DFT results

GGA-PBEsol gives cubic CuNb in Pm-3m, cubic a formation energy from the elements of 0.20 eV per atom.
HSE06 hybrid DFT predicts that orthorhombic B4NP2As in Pmm2, orthorhombic has a formation energy from the elements of -0.18 eV per atom.
r2SCAN meta-GGA gives CoAg2CuSn4 in P3m1 a formation energy from the elements of 0.10 eV per atom.
PET-MAD-S 1.6+D3(BJ) (machine-learned potential) predicts that tetragonal Ba4SbTe2I in I4/mmm, tetragonal has a formation energy from the elements of -1.98 eV per atom.